Calculated properties

1. M-phase (P21/c) Hf0.5Zr0.5O2 (011) film with 8 layers of metal ions and vacuum on both sides, alternating Hf/Zr layers, coverage of 3 HF per 38 Å² surface cell on each side: one-shot HSE06 on r²SCAN+rVV10 orbitals and geometries (remark: this method missed its lab check; sensitive to the arrangement of H; the k-mesh can miss a band edge) bulk-based ionization potential (IP) of the surface with higher E_vac 8.60 eV, ionization energy from the bulk VBM at the surface with the lower vacuum level 8.54 eV
2. free-standing (100) slab of polar orthorhombic (Pca21) ZrO2 with 3 cation layers, polar axis along c, clean surfaces: r²SCAN+rVV10 (remark: not checked against measurements; it may have no barrier to the lower form; only metastable; the k-mesh can miss a band edge) E_vac − E_VBM at the surface with the higher E_vac 7.40 eV, ionization energy (IE) on the side with the lower vacuum energy 7.16 eV, E_vac − E_CBM at the surface with the higher vacuum level 3.76 eV, EA (lower-vacuum-level face) 3.53 eV, calculated Eg (counting any surface states) 3.6 eV